First-principles data

* ordered Ti0.5Zr0.5Se2, two-dimensional (2D) nanosheet: HSE06 (remark: doubtful: the step to a band edge, which was taken from another method's bands, may not hold here) ionization potential 5.51 eV
* GeBi2Te4, two-dimensional (2D) nanosheet: PBEsol (remark: doubtful) ionization potential 4.65 eV
* ScSbTe3, two-dimensional (2D) nanosheet: PBEsol+SOC (remark: doubtful) ionization potential 4.38 eV
* Sb2S3, sheet: PBE+D3 ionization potential 5.88 eV
* ordered InSe0.5S0.5, two-dimensional (2D) nanosheet: r2SCAN+rVV10 (remark: doubtful) ionization potential 6.54 eV
* Pb2SSe, sheet, +1% biaxial strain in its plane: r2SCAN ionization potential 4.54 eV
* HfZrSe4, sheet, +2% biaxial strain in its plane: HSE06@PBE ionization potential 6.10 eV
* W3S5Se, two-dimensional (2D) nanosheet, +0.75% uniaxial strain along a shortest lattice vector: r2SCAN (remark: doubtful) ionization potential 5.64 eV
* Bi2Te2Se, sheet, +1.5% biaxial strain in its plane: r2SCAN ionization potential 5.78 eV
* Ga3Te2Se, two-dimensional (2D) nanosheet, +3% biaxial strain in its plane: LDA (remark: doubtful) ionization potential 5.42 eV
* ordered WS0.5Se1.5, two-dimensional (2D) nanosheet: HSE06@PBE (remark: doubtful) ionization potential 5.22 eV
* MoO3, two-dimensional (2D) nanosheet, -2% biaxial strain in its plane: HSE06@PBE ionization potential 9.49 eV
* NiPtO4, sheet: PBE ionization potential 7.31 eV
* ordered Sb2Se1.5S1.5, two-dimensional (2D) nanosheet: PBEsol (remark: doubtful) ionization potential 5.04 eV
* TiSSe, sheet, on the lattice of SnSSe: PBE+SOC (remark: doubtful) ionization potential 5.58 eV
* SnSe, sheet, on the lattice of GeSe: LDA ionization potential 4.28 eV
* WSSe, two-dimensional (2D) nanosheet: r2SCAN (remark: doubtful) ionization potential 5.25 eV
* BiSbSTe2, two-dimensional (2D) nanosheet: PBE (remark: doubtful) ionization potential 5.27 eV
* PtTe2, two-dimensional (2D) nanosheet: r2SCAN ionization potential 4.92 eV
* NbOBrI, two-dimensional (2D) nanosheet, -0.75% biaxial strain in its plane: PBE ionization potential 5.55 eV
* MoTe2, two-dimensional (2D) nanosheet, +2.4% biaxial strain in its plane: r2SCAN ionization potential 5.20 eV
* ordered W0.5Mo0.5Te2, two-dimensional (2D) nanosheet: PBEsol ionization potential 4.80 eV
* Sb2Te3, two-dimensional (2D) nanosheet, +0.5% biaxial strain in its plane: PBE+D3(BJ) ionization potential 4.94 eV
* ordered Sn0.5Ge0.5Bi2S4, two-dimensional (2D) nanosheet: PW91 ionization potential 5.87 eV